crystal; case; method; remark; result
amorphous InGaZnO_x (In/Ga/Zn molar ratio 2/1/1); "Zn atom (neighbours O at 1.93, 1.94, 1.95 and 1.99 Å; nearest metal Zn at 2.73 Å), defect-free quenched configuration #1"; r2SCAN ΔSCF; "not checked against measurements; a learned potential made the glass"; core-level Zn 2p binding-energy shift (relative to its element's mean in the defect-free film) -0.35 eV
amorphous Ga-Zn-O with Ga:Zn = 2:1; "Zn atom (neighbours O at 1.87, 1.91, 2.08 and 2.10 Å; nearest metal Ga at 2.68 Å; 2.24 Å from the defect) at interstitial H (charge +1; as a hydroxyl; nearest metals Zn at 2.2 Å, Zn at 2.4 Å, Zn at 2.5 Å, Ga at 2.7 Å and Zn at 2.9 Å)"; LAK ΔSCF on r2SCAN geometries; "not checked against measurements; a learned potential made the glass; without the cell's charged background, about 0.2 eV higher per unit of positive charge"; core-level Zn 2p binding-energy shift (relative to its element's mean in the defect-free film) 0.52 eV
InGaZnO4 quenched into the amorphous state at 3 K ps⁻¹; "Zn atom (with a share of the trapped electrons; neighbours O at 1.98, 2.01 and 2.08 Å; nearest metal Ga at 2.50 Å; 1.42 Å from the defect) at an O vacancy holding one H (charge -1; as H on metal; the missing O was bonded to 2 Ga and 1 Zn; nearest metals Zn at 1.4 Å, Ga at 1.4 Å, Ga at 2.0 Å, Zn at 3.4 Å and Zn at 3.7 Å)"; LAK ΔSCF on r2SCAN geometries; "not checked against measurements; a learned potential made the glass; it may ionize in a larger cell; metals trap two of the electrons, and in HSE06 such forms are almost never as stable as charge +1; without the cell's charged background, about 0.2 eV higher per unit of positive charge"; core-level Zn 2p binding-energy shift (relative to its element's mean in the defect-free film) -0.38 eV
amorphous In-Ga-Zn oxide (In:Ga:Zn = 5:1:6); "metal with a share of the trapped electrons at an O vacancy holding one H (charge -1; with two electrons trapped on metals)"; LAK ΔSCF on r2SCAN geometries; "not checked against measurements; a learned potential made the glass; without the cell's charged background, about 0.2 eV higher per unit of positive charge; most sites may ionize in a larger cell; most sites are probably less stable than at charge +1"; "core-level Zn 2p binding-energy shift (relative to its element's mean in the defect-free film, mean over 5 sites where that is Zn) -0.32 eV; core-level Zn 2p binding-energy shift (relative to its element's mean in the defect-free film, lowest of 5 sites where that is Zn) -0.61 eV; core-level Zn 2p binding-energy shift (relative to its element's mean in the defect-free film, highest of 5 sites where that is Zn) -0.08 eV"
amorphous Ga-Zn oxide (Ga:Zn = 1:5); metal with a share of the trapped electrons at an O vacancy (charge 0); r2SCAN ΔSCF; "not checked against measurements; a learned potential made the glass"; "core-level Zn 2p binding-energy shift (relative to its element's mean in the defect-free film, highest of 10 sites where that is Zn) 0.68 eV; scatter (1σ) of the core-level Zn 2p binding-energy shift (over 10 sites where that is Zn) 0.37 eV; core-level Zn 2p binding-energy shift (relative to its element's mean in the defect-free film, mean over the 3 sites where it's bonded to 2 O) 0.66 eV; core-level Zn 2p binding-energy shift (relative to its element's mean in the defect-free film, mean over the 7 sites where it's bonded to 3 O) 0.15 eV"
amorphous In-Zn-O with In:Zn = 1:3; "Zn atom (neighbours O at 1.89, 1.90, 2.11 and 2.26 Å; nearest metal Zn at 2.85 Å; 3.63 Å from the defect) at interstitial H (charge +1; as a hydroxyl; nearest metals Zn at 2.1 Å, Zn at 2.4 Å, In at 2.6 Å, In at 2.7 Å and Zn at 2.7 Å)"; r2SCAN ΔSCF; "not checked against measurements; a learned potential made the glass; includes a lasting rearrangement of the glass; without the cell's charged background, about 0.2 eV higher per unit of positive charge"; core-level Zn 2p binding-energy shift (relative to its element's mean in the defect-free film) 0.63 eV
amorphous In-Ga-Zn oxide (In:Ga:Zn = 2:3:1); "Zn atom (neighbours O at 1.91, 1.96, 2.03 and 2.07 Å; nearest metal Ga at 2.98 Å), defect-free, quenched sample 1"; r2SCAN ΔSCF; "not checked against measurements; a learned potential made the glass"; core-level Zn 2p binding-energy shift (relative to its element's mean in the defect-free film) 0.41 eV
amorphous InGaZnO_x (In/Ga/Zn molar ratio 1/3/2); "Zn atom (neighbours O at 1.92, 1.97 and 2.31 Å; H at 1.57 Å; nearest metal Zn at 2.93 Å; 1.57 Å from the defect) at an O vacancy holding one H (charge -1; as H on metal; the missing O was bonded to 1 In, 1 Ga and 1 Zn; nearest metals Zn at 1.8 Å, In at 2.3 Å, Ga at 2.8 Å, Zn at 3.2 Å and Ga at 3.5 Å)"; HSE06 ΔSCF on r2SCAN geometries; "not checked against measurements; a learned potential made the glass; metals trap two of the electrons, and in HSE06 such forms are almost never as stable as charge +1; includes a lasting rearrangement of the glass; without the cell's charged background, about 0.2 eV higher per unit of positive charge"; core-level Zn 2p binding-energy shift (relative to its element's mean in the defect-free film) 0.19 eV
amorphous In-Zn-O with In:Zn = 5:1; "Zn atom (neighbours O at 1.93, 1.95 and 1.95 Å; H at 1.71 Å; nearest metal In at 2.92 Å; 1.71 Å from the defect) at an O vacancy holding one H (charge +1; as H on metal; the missing O was bonded to 1 In and 2 Zn; nearest metals In at 1.8 Å, Zn at 2.1 Å, Zn at 2.7 Å, In at 3.6 Å and In at 3.6 Å)"; LAK ΔSCF on r2SCAN geometries; "not checked against measurements; a learned potential made the glass; without the cell's charged background, about 0.2 eV higher per unit of positive charge"; core-level Zn 2p binding-energy shift (relative to its element's mean in the defect-free film) 0.45 eV
amorphous In-Ga-Zn oxide (In:Ga:Zn = 1:1:2); "Zn atom (neighbours O at 2.04, 2.05, 2.17, 2.27 and 2.39 Å; H at 1.82 Å; nearest metal In at 3.10 Å; 1.82 Å from the defect) at interstitial H (charge -1; as H on metal; nearest metals Zn at 1.8 Å, In at 1.9 Å, Zn at 2.9 Å, Ga at 3.0 Å and Zn at 3.2 Å)"; r2SCAN ΔSCF; "not checked against measurements; a learned potential made the glass; usually not the lowest form at this charge; without the cell's charged background, about 0.2 eV higher per unit of positive charge"; core-level Zn 2p binding-energy shift (relative to its element's mean in the defect-free film) -0.17 eV
amorphous InGaZnO_x (In/Ga/Zn molar ratio 10/1/1); "Zn atom (neighbours O at 1.96, 2.04, 2.07, 2.07 and 2.39 Å; nearest metal In at 2.97 Å; 2.18 Å from the defect) at interstitial H (charge +1; as a hydroxyl; nearest metals Zn at 2.2 Å, In at 2.5 Å, In at 2.6 Å, In at 2.7 Å and In at 2.9 Å)"; LAK ΔSCF on r2SCAN geometries; "not checked against measurements; a learned potential made the glass; without the cell's charged background, about 0.2 eV higher per unit of positive charge"; core-level Zn 2p binding-energy shift (relative to its element's mean in the defect-free film) 0.17 eV
amorphous In-Zn oxide (In:Zn = 1:2); "Zn atom (neighbours O at 1.91, 1.91 and 1.95 Å; H at 1.83 Å; nearest metal In at 3.00 Å; 1.83 Å from the defect) at an O vacancy holding one H (charge +1; as H on metal; the missing O was bonded to 2 In and 2 Zn; nearest metals Zn at 1.9 Å, In at 2.1 Å, In at 2.3 Å, Zn at 2.9 Å and Zn at 3.5 Å)"; HSE06 ΔSCF on r2SCAN geometries; "not checked against measurements; a learned potential made the glass; without the cell's charged background, about 0.2 eV higher per unit of positive charge"; core-level Zn 2p binding-energy shift (relative to its element's mean in the defect-free film) 0.38 eV
amorphous Al2O3 on amorphous InGaZn4O7; "Zn atom (bonded to 3 O at 1.86 to 1.94 Å; 3.4 Å from the defect's centre; 1.8 Å into the amorphous InGaZn4O7 from the interface) at an O vacancy with 2 N in place of 2 O beside it (charge +2; 1.2 Å into the amorphous Al2O3 from the interface) in a stack"; r2SCAN ΔSCF on HSE06 geometries; "atoms' shifts narrowly missed their lab check; one small model of the interface; includes a wider rearrangement of the stack"; core-level Zn 2p binding-energy shift (relative to the mean line inside the amorphous InGaZn4O7 without the defect) 0.76 eV
amorphous In-Zn-O with In:Zn = 1:5; "nearest metal to an H on metal at an O vacancy holding one H (charge -1; with two electrons trapped on metals)"; HSE06 ΔSCF on r2SCAN geometries; "not checked against measurements; a learned potential made the glass; without the cell's charged background, about 0.2 eV higher per unit of positive charge; most sites may ionize in a larger cell; most sites are probably less stable than at charge +1"; "core-level Zn 2p binding-energy shift (relative to its element's mean in the defect-free film, mean over 4 sites where that is Zn) 0.36 eV; core-level Zn 2p binding-energy shift (relative to its element's mean in the defect-free film, lowest of 4 sites where that is Zn) -0.13 eV; core-level Zn 2p binding-energy shift (relative to its element's mean in the defect-free film, highest of 4 sites where that is Zn) 0.64 eV"
amorphous InGaZnO_x (In/Ga/Zn molar ratio 1/2/1); "Zn atom (with a share of the trapped electrons; neighbours O at 1.98, 2.12 and 2.18 Å; nearest metal Zn at 2.47 Å; 3.6 Å from the defect) at interstitial H (charge -1; as a hydroxyl; nearest metals Ga at 2.5 Å, Ga at 2.6 Å, Ga at 2.6 Å, In at 2.7 Å and Ga at 3.4 Å)"; HSE06 ΔSCF on r2SCAN geometries; "not checked against measurements; a learned potential made the glass; metals trap two of the electrons, and in HSE06 such forms are almost never as stable as charge +1; includes a lasting rearrangement of the glass; without the cell's charged background, about 0.2 eV higher per unit of positive charge"; core-level Zn 2p binding-energy shift (relative to its element's mean in the defect-free film) 0.11 eV
amorphous InGaZnO_x (In/Ga/Zn molar ratio 1/1/4); "Zn atom (neighbours O at 1.97, 1.98 and 2.02 Å; H at 1.63 Å; nearest metal Zn at 2.63 Å; 1.63 Å from the defect) at an O vacancy holding two H (charge 0; as two H on metals; the missing O was bonded to 1 In and 3 Zn; nearest metals Zn at 1.9 Å, Zn at 2.1 Å, Zn at 2.3 Å, In at 2.6 Å and Zn at 3.1 Å)"; HSE06 ΔSCF on r2SCAN geometries; "not checked against measurements; a learned potential made the glass"; core-level Zn 2p binding-energy shift (relative to its element's mean in the defect-free film) 0.30 eV